DFT results

An O atom (bonded to 2 In, 1 Ga and 1 Zn; 3.30 Å from the defect) at an O vacancy (charge +2; the missing O was bonded to 1 In and 2 Ga; nearest metals In at 2.0 Å, Ga at 2.7 Å, Ga at 3.0 Å, Ga at 3.2 Å and Ga at 3.7 Å) in low-density a-InGaZnO4 (ρ = 4.75 g/cm³) was studied in r²SCAN (remark: such values missed their lab check; a learned potential made the glass; includes a lasting rearrangement of the glass), where its C_Q(¹⁷O) equals 2.63 MHz and its electric field gradient asymmetry parameter equals 0.15.
An O atom (bonded to 2 In, 1 Ga and 1 Zn; 3.42 Å from the defect) at an O vacancy holding one H (charge -1; as H on metal; the missing O was bonded to 2 In and 2 Zn; nearest metals Zn at 1.5 Å, In at 2.1 Å, In at 2.2 Å, Zn at 2.4 Å and In at 3.4 Å) in amorphous In-Ga-Zn oxide (In:Ga:Zn = 2:1:1) was studied in r²SCAN (remark: such values missed their lab check; a learned potential made the glass; it may ionize in a larger cell; metals trap two of the electrons, and in HSE06 such forms are almost never as stable as charge +1), where its C_Q(¹⁷O) equals -3.78 MHz and its electric field gradient asymmetry parameter equals 0.38.